Compound, Symmetry, Case, Theory, Remark, Result
Fe5Co2Pt, "R3m, #160", -, MACE-MPA-0 (machine-learned potential), -, elastic stiffness coefficient c44 63.04 GPa; Voigt-Reuss-Hill Poisson ratio ν_VRH 0.335; polycrystalline longitudinal sound velocity 5.426 km/s; transverse wave speed cT in a polycrystalline solid 2.705 km/s; Debye characteristic temperature from elastic data 390.4 K
W2MoSi2, "P4/mbm, #127", -, r2SCAN meta-GGA, -, elastic stiffness coefficient c44 172.3 GPa; Voigt-Reuss-Hill Poisson ratio ν_VRH 0.326; polycrystalline longitudinal sound velocity 5.732 km/s; transverse wave speed cT in a polycrystalline solid 2.915 km/s; Debye characteristic temperature from elastic data 400.9 K
Ru5CoAl4, "P4/mmm, #123", -, PET-OMat-S (machine-learned potential), -, elastic stiffness coefficient c44 131.7 GPa; Voigt-Reuss-Hill Poisson ratio ν_VRH 0.292; polycrystalline longitudinal sound velocity 6.195 km/s; transverse wave speed cT in a polycrystalline solid 3.356 km/s; Debye characteristic temperature from elastic data 470.2 K
AgCo3Al4, "P4/mmm, #123", -, MACE-MPA-0 (machine-learned potential), -, elastic stiffness coefficient c44 76.47 GPa; Voigt-Reuss-Hill Poisson ratio ν_VRH 0.305; polycrystalline longitudinal sound velocity 6.229 km/s; transverse wave speed cT in a polycrystalline solid 3.300 km/s; Debye characteristic temperature from elastic data 471.0 K
Sc3AuGa3Ge2, "P-62m, #189", lattice parameters set to Sc3NiGa3Ge2 values, MACE-MPA-0 (machine-learned potential), -, elastic stiffness coefficient c44 74.25 GPa; Voigt-Reuss-Hill Poisson ratio ν_VRH 0.347; polycrystalline longitudinal sound velocity 5.316 km/s; transverse wave speed cT in a polycrystalline solid 2.571 km/s; Debye characteristic temperature from elastic data 333.9 K
MgZn3Te4, "P-43m, #215", -, DFT (PBEsol), -, elastic stiffness coefficient c44 25.72 GPa; Voigt-Reuss-Hill Poisson ratio ν_VRH 0.313; polycrystalline longitudinal sound velocity 3.711 km/s; transverse wave speed cT in a polycrystalline solid 1.937 km/s; Debye characteristic temperature from elastic data 209.3 K
Hf9Co11, I4/m, -, MACE-MPA-0 (machine-learned potential), -, elastic stiffness coefficient c44 58.21 GPa; Voigt-Reuss-Hill Poisson ratio ν_VRH 0.359; polycrystalline longitudinal sound velocity 4.171 km/s; transverse wave speed cT in a polycrystalline solid 1.958 km/s; Debye characteristic temperature from elastic data 265.8 K
Y2Zn2Pb, "P4/mbm, #127", -, DFT (PBEsol), -, elastic stiffness coefficient c44 51.41 GPa; Voigt-Reuss-Hill Poisson ratio ν_VRH 0.254; polycrystalline longitudinal sound velocity 4.029 km/s; transverse wave speed cT in a polycrystalline solid 2.313 km/s; Debye characteristic temperature from elastic data 271.0 K
ZnHfO3, "R3c, #161", -, SevenNet-0 (machine-learned potential), -, elastic stiffness coefficient c44 70.19 GPa; Voigt-Reuss-Hill Poisson ratio ν_VRH 0.326; polycrystalline longitudinal sound velocity 5.821 km/s; transverse wave speed cT in a polycrystalline solid 2.959 km/s; Debye characteristic temperature from elastic data 433.3 K
MgInB4, P6/mmm, -, PET-MAD-S 1.6 (machine-learned potential), doubtful: it relaxed to a cell whose proportions differ from the given one's by over 8%, elastic stiffness coefficient c44 81.81 GPa; Voigt-Reuss-Hill Poisson ratio ν_VRH 0.181; polycrystalline longitudinal sound velocity 8.028 km/s; transverse wave speed cT in a polycrystalline solid 5.012 km/s; Debye characteristic temperature from elastic data 747.8 K
Ag7Al, "I4/mmm, #139", -, EAM (force field), -, elastic stiffness coefficient c44 45.06 GPa; Voigt-Reuss-Hill Poisson ratio ν_VRH 0.363; polycrystalline longitudinal sound velocity 3.825 km/s; transverse wave speed cT in a polycrystalline solid 1.771 km/s; Debye characteristic temperature from elastic data 231.1 K
Sn2TiS4Se2, "P3m1, #156", -, PET-MAD-S 1.6+D3(BJ) (machine-learned potential), -, elastic stiffness coefficient c44 10.66 GPa; Voigt-Reuss-Hill Poisson ratio ν_VRH 0.252